DFT results

When a sheet of WTe2 is calculated with MACE-MPA-0 (machine-learned potential) (remark: without LO-TO splitting), the ω_max(Γ) is 234 cm^-1.
We ran PET-OMat-S (machine-learned potential) on SnPbSi14 [P-42m] (remark: without LO-TO splitting) and found that its ω_max(Γ) is 470 cm^-1.
When Sr2ZrSnO6 [I4/m] is calculated with SevenNet-l3i5+D3(BJ) (machine-learned potential) (remark: without LO-TO splitting), the ω_max(Γ) is 784 cm^-1.
We ran PET-OMAD-S (machine-learned potential) on Ti2PdZn [P4/mmm] (ε_biax = -3% in the (001) plane) (remark: without LO-TO splitting) and found that its ω_max(Γ) is 261 cm^-1.